First-principles data

With GGA-PBE, we obtain for CoOTeZn [P3m1, trigonal] a total magnetic moment per atom of 0.61 μ_B/atom.